crystal & space group & case & functional & remark & result \\
\hline
tetragonal MgGa$_{2}$SnAs$_{4}$ & #121 & - & SevenNet-l3i5+D3(BJ) (machine-learned potential) & - & ΔE$_{f}$ -0.3 eV/atom \\
rhombohedral Ga$_{5}$N$_{4}$As & #160 & neutral gallium vacancy (site 5 of 5), 30-atom simulation cell, with respect to the elemental phases & DFT (r2SCAN) & doubtful & formation enthalpy 3.8 eV \\